First-principles data

With r²SCAN, we obtain for orthorhombic K3PtO2 [Pnnm] a modulus of the Pt atomic spin moment with SO coupling of 0.32 μ_B and a modulus of the O atomic spin moment with SO coupling of 0.17 μ_B.
Calculations on HfRhIrIn [I-4m2] with r²SCAN yield a g(E_F) of 0.23 per eV per atom.
Calculations on trigonal TlPu2O6 [P-31m] with r²SCAN yield a magnetization M of 0.78 Bohr magnetons per atom.
Calculations on Sr2Zn4In3Sn [P-4m2] with r²SCAN yield a (ρλ)_max (worst transport axis) of 27.8 ×10⁻¹⁶ Ω m².